DFT results

Task: estimate the RPBE//r2SCAN+rVV10 result for pyridine adsorbed on bare Cu(111) (0.88 nm² cell) (remark: not checked against measurements).
Answer: molecular adsorption energy (negative if bound) 0.01 eV

Q: What does r2SCAN+rVV10 give for Mo(CO)6 adsorbed on a full inhibitor layer of trimethoxy(phenyl)silane (bound by SiPh(OMe)3 + H* → SiC8H11O2* + CH4O; 2.1 per nm²) on amorphous SiO2 with 4.1 OH per nm² (1.45 nm² cell) (remark: not checked against measurements; one patch of a glass that a learned potential made; the slab has a lower form)?
A: The molecular adsorption energy (negative if bound) is -0.63 eV.

Task: estimate the r2SCAN+rVV10 result for MoO2Cl2 adsorbed on a full inhibitor layer of HCOOH (bound by HCOOH → CHO2* + ½ H2; 7.2 per nm²) on bare Mo(110) (1.54 nm² cell) (remark: not checked against measurements; the adsorbed precursor is ionized, so this holds only at about one per cell).
Answer: molecular adsorption energy (negative if bound) -0.75 eV

Task: estimate the optB88-vdW//r2SCAN+rVV10 result for tricarbonyl(1,3-cyclohexadiene)ruthenium adsorbed on a full inhibitor layer of 3-hexyne (bound by hexyne → C6H9* + ½ H2; 3.2 per nm²), less one molecule per cell, on bare (0001) face of ruthenium (slab cell with a surface area of 1.57 nm²) (remark: not checked against measurements; it binds more strongly between the inhibitors).
Answer: molecular adsorption energy (negative if bound) -0.71 eV

Q: What does RPBE//r2SCAN+rVV10 give for HfCl4 adsorbed on W(110) surface covered by half a monolayer of oxygen on triply coordinated sites in a (2×1) pattern (slab cell with a surface area of 1.13 nm²) (remark: not checked against measurements)?
A: The molecular adsorption energy (negative if bound) is 0.08 eV.

Task: estimate the optB88-vdW//r2SCAN+rVV10 result for tetrakis(dimethylamido)hafnium adsorbed on a full inhibitor layer of methanesulfonic acid (bound by MeSO3H + OH* → CH3SO3* + H2O; 4.2 per nm²) on amorphous HfO2 with 6.7 OH per nm² (1.19 nm² cell) (remark: not checked against measurements; one patch of a glass that a learned potential made).
Answer: molecular adsorption energy (negative if bound) -1.06 eV

Task: estimate the r2SCAN+rVV10 result for tetraisopropoxohafnium adsorbed on β-phase Si3N4(0001) covered by 6.0 OH and 6.0 NH per nm² (slab cell with a surface area of 1.50 nm²) (remark: not checked against measurements; the slab has a lower form).
Answer: molecular adsorption energy (negative if bound) -1.71 eV

Task: estimate the rev-vdW-DF2//r2SCAN+rVV10 result for MoOF4 adsorbed on a full inhibitor layer of bis(dimethylamino)dimethylsilane (bound by SiMe2(NMe2)2 → SiC4H12N* + C2H6N*; 1.1 per nm²), less one molecule per cell, on clean TiN (100) facet (slab cell with a surface area of 1.78 nm²) (remark: not checked against measurements; its electronic state is in doubt).
Answer: molecular adsorption energy (negative if bound) -4.67 eV